Calculated properties

strontium orthogermanate in Pnma
functional: r2SCAN
shortest Ge–O bond length: 1.73 Å
shortest Sr–O bond length: 2.34 Å

AgPdF6 in P-1
functional: r2SCAN
shortest Pd–F bond length: 1.89 Å
shortest Ag–F bond length: 2.08 Å

hausmannite (manganese(II,III) oxide)
functional: r2SCAN+U
shortest Mn–O bond length: 1.94 Å

Cd2Zn2TeSe3 in C2
functional: r2SCAN+rVV10
shortest Zn–Se bond length: 2.45 Å
shortest Zn–Te bond length: 2.61 Å
shortest Cd–Se bond length: 2.64 Å

Ru2Lu5O12 in C2/m
functional: r2SCAN
shortest Ru–O bond length: 1.94 Å
shortest Lu–O bond length: 2.14 Å

Gd(OH)3 in P63/m
functional: r2SCAN
shortest O–H bond length: 0.96 Å
shortest Gd–O bond length: 2.45 Å

CrInSbO6 in P4_2nm
functional: r2SCAN+U
shortest Cr–O bond length: 1.91 Å
shortest Sb–O bond length: 1.97 Å
shortest In–O bond length: 2.10 Å

CuMnO3F in Imma
functional: r2SCAN+U
shortest Cu–O bond length: 1.84 Å
shortest Mn–F bond length: 1.84 Å

USbSe in P4/nmm
functional: r2SCAN+rVV10
distance between nearest antimony atoms: 2.96 Å
shortest U–Se bond length: 3.00 Å

TaCuO3 in C2/m
functional: r2SCAN
shortest Cu–O bond length: 1.79 Å
shortest Ta–O bond length: 1.80 Å

Al12LaO19 in P6_3mc
functional: r2SCAN
shortest Al–O bond length: 1.78 Å
shortest La–O bond length: 2.72 Å

Ni3Cs2S4 in P6_3/mmc
functional: r2SCAN+rVV10
shortest Ni–S bond length: 2.20 Å
shortest Cs–S bond length: 3.50 Å

PdLi2H2 in I4/mmm
functional: r2SCAN
shortest Pd–H bond length: 1.67 Å
shortest Li–H bond length: 1.97 Å

Ba3Y2O5F2 in I4/mmm
functional: r2SCAN
shortest Y–O bond length: 2.15 Å
shortest Y–F bond length: 2.46 Å
shortest Ba–F bond length: 2.66 Å
shortest Ba–O bond length: 2.69 Å

BaAu2S4O16 in C2/m
functional: r2SCAN
shortest S–O bond length: 1.44 Å
shortest Au–O bond length: 2.00 Å
shortest Ba–O bond length: 2.72 Å

V2Ga4O9 in P-3c1
functional: r2SCAN+U
shortest Ga–O bond length: 1.93 Å
shortest V–O bond length: 1.97 Å